First-principles data

Within PBEsol, Gd incorporated on the Y sublattice in perovskite YTiO3 (Pnma) (1 in 8) is found to have a lattice constant a of 5.646 Å, a lattice constant b of 7.583 Å, a lattice constant c of 5.274 Å, a mean distance from the doped site to its 8 nearest neighbours of 2.458 Å and a change in volume per atom of 0.229 %.
Sb substituting for Ge (site 2 of 3) in Nb2W2Ge3Si5 (Pmm2) (1 in 6) was studied in r2SCAN, where its lattice constant a equals 4.676 Å, its lattice constant b equals 4.678 Å, its lattice constant c equals 8.153 Å, its mean distance from the doped site to its 10 nearest neighbours equals 2.758 Å and its change in volume per atom equals 1.953 %.
Cd incorporated on the Ag sublattice in LiAgAl2Se4 (I-4) (1 in 4) was studied in r2SCAN, where its lattice constant a equals 6.010 Å, its lattice constant c equals 10.80 Å, its mean distance from the doped site to its 4 nearest neighbours equals 2.753 Å and its change in volume per atom equals 1.984 %.
Within r2SCAN, InCuHfSe3 (Cmcm) is found to have a lattice constant a of 3.827 Å, a lattice constant b of 14.46 Å and a lattice constant c of 10.12 Å.
Na incorporated on the Ba sublattice (site 2 of 3) in ordered Ba0.75Sr0.25RuO3 (Pm) (1 in 6) was studied in PBEsol, where its lattice constant a equals 5.572 Å, its lattice constant b equals 7.888 Å, its lattice constant c equals 5.573 Å, its mean distance from the doped site to its 12 nearest neighbours equals 2.791 Å and its change in volume per atom equals -1.543 %.
Within r2SCAN, P incorporated on the Se sublattice (site 1 of 3) in ordered CdSe0.75Te0.25 (Pc) (1 in 12) is found to have a lattice constant a of 8.431 Å, a lattice constant b of 7.658 Å, a lattice constant c of 8.413 Å, a mean distance from the doped site to its 4 nearest neighbours of 2.511 Å and a change in volume per atom of -0.887 %.
Within r2SCAN, Ti2Ru3Sb2 (R3m) is found to have a lattice constant a of 4.375 Å, a lattice constant c of 21.27 Å, a density of 9.077 g/cm³, a mean distance to the nearest neighbour of 2.642 Å and a shortest distance between two atoms of 2.618 Å.
Si incorporated on the P sublattice in Ga2AlN2P (P63mc) (1 in 6) was studied in r2SCAN, where its lattice constant a equals 3.347 Å, its lattice constant c equals 16.88 Å, its mean distance from the doped site to its 4 nearest neighbours equals 2.275 Å and its change in volume per atom equals -0.101 %.
Within PBEsol, O incorporated on the N sublattice (next to 3 Al and 3 Y) in Y3Sc2Al2N7 (C2/m) (1 in 21) is found to have a lattice constant a of 5.568 Å, a lattice constant b of 3.209 Å, a lattice constant c of 18.35 Å, a mean distance from the doped site to its 6 nearest neighbours of 2.332 Å and a change in volume per atom of -0.169 %.
Within r²SCAN+D3(BJ), laitakarite (Bi4Se3) (R-3m) is found to have a lattice constant a of 4.272 Å and a lattice constant c of 40.65 Å. Experiment gives it a = 4.27, c = 39.9 Å (single crystal).
Pd3Se (I-4) was studied in PBEsol, where its lattice constant a equals 10.09 Å, its lattice constant c equals 4.848 Å, its density equals 10.72 g/cm³, its mean distance to the nearest neighbour equals 2.484 Å and its shortest distance between two atoms equals 2.448 Å.
Sn incorporated on the Pt sublattice in L11 PtCu (R-3m) (25% Sn) was studied in r2SCAN, where its lattice constant a equals 2.749 Å, its lattice constant c equals 13.06 Å, its mean distance from the doped site to its 12 nearest neighbours equals 2.721 Å and its change in volume per atom equals 4.625 %.
In substituting for Ag (6-fold site) in Zr3Ag3S8 (R-3m) (1 in 6) was studied in r2SCAN, where its lattice constant a equals 7.602 Å, its lattice constant c equals 18.93 Å, its mean distance from the doped site to its 6 nearest neighbours equals 2.619 Å and its change in volume per atom equals 1.069 %.
Within r2SCAN, Au incorporated on the Ni sublattice (11-fold site) in VNi (Pnma) (1 in 16) is found to have a lattice constant a of 9.635 Å, a lattice constant b of 3.958 Å, a lattice constant c of 5.035 Å, a mean distance from the doped site to its 11 nearest neighbours of 2.639 Å and a change in volume per atom of 2.120 %.
Within r2SCAN, Pb7S2Se2Te3 (C2/m) is found to have a lattice constant a of 7.681 Å, a lattice constant b of 4.435 Å and a lattice constant c of 25.44 Å.
Within r2SCAN, Hg incorporated on the Ga sublattice (site 3 of 3) in InGa5Sb6 (P-4m2) (1 in 10) is found to have a lattice constant a of 4.386 Å, a lattice constant c of 18.84 Å, a mean distance from the doped site to its 4 nearest neighbours of 2.770 Å and a change in volume per atom of 1.215 %.